Calculated properties

| Crystal | System | Method | Remark | Transition-state level on the energy profile, with the gas-phase reactant as zero [eV] |
|---|---|---|---|---|
| dissociation of adsorbed Si2H6 into adsorbed SiH3SiH2 and H on (CH3)3CN-precovered Mo(110) (2.9 (CH3)3CN per nm²) | 1.75 nm² cell | RPBE//rev-vdW-DF2 | the saddle is mainly another motion than the bond's breaking | 0.99 |